1. Sn3Si5C4Ge4 [P3m1], at 5 GPa: DFT-LDA DOS within ~0.4 eV of EF 0.150 states/eV per atom
2. tetragonal Te2MoO9 [P4/mmm], lattice fixed to that of W2MoO9: r2SCAN meta-GGA DOS within ~0.4 eV of EF 0.128 states/eV per atom
3. spinel copper cobaltite, biaxially strained by +1.6% in the (001) plane: PBE+U (remark: doubtful: the cells may be in different spin or electronic states, so their differences needn't come from the stated change) DOS within ~0.4 eV of EF 0.312 states/eV per atom, near-EF spin polarization 35.09 %, highest spin moment of any atom 3.024 μB
4. monoclinic Al3B5As8 [Pm], under 6 GPa pressure: r2SCAN meta-GGA DOS within ~0.4 eV of EF 0.200 states/eV per atom